An O atom (bonded to 1 Ga and 2 Zn at 1.88 to 1.93 Å) in a-InGaZnO4 (cooling rate 3 K/ps) (quenched, defect-free, sample ID 3) was studied in HSE06 on r2SCAN geometries (remark: such values missed their lab check; a learned potential made the glass), where its C_Q(¹⁷O) equals 4.42 MHz.